compound	space group	case	method	remark	result
NbBiCa2O6	Amm2	La-on-Ca substitution, 1 out of 8	r²SCAN+rVV10	-	theoretical widest gap near the Fermi level 1.336 eV; theoretical gap between filled and empty levels 1.090 eV
orthorhombic palladium monosilicide(001) surface	-	18.3 Å thick film	PBE	-	density of states within about 0.2 eV of the Fermi level 0.338 states/eV per atom
Cd4Se3S	P-43m	-	PBE	-	theoretical widest gap near the Fermi level 0.594 eV; theoretical gap between filled and empty levels 0.594 eV
titanium monosilicide (TiSi)	-	thin film exposing the (010) face, roughly 8 Å in thickness, outermost Ti sites occupied by W	PBE	-	density of states within about 0.2 eV of the Fermi level 0.684 states/eV per atom
AlYGe(100) surface	Cmcm	6.1 Å thick film	PBE	-	mean distance to the nearest neighbour 2.782 Å; distance between the film's outermost nuclei 4.160 Å; shortest distance between two atoms 2.690 Å
Ti2AlC MAX phase	P63/mmc	neutral C vacancy, 32-atom cell, from the pure elements	PBE	-	defect formation energy 2.93 eV
barium hydride (BaH2)	Pnma	La-on-Ba substitution, 1 out of 8	HSE06	doubtful	net spin moment of the cell 1 μB
Heusler SnCo2Zr(110) surface	Fm-3m	6.6 Å thick film	PBEsol	-	work function 4.13 eV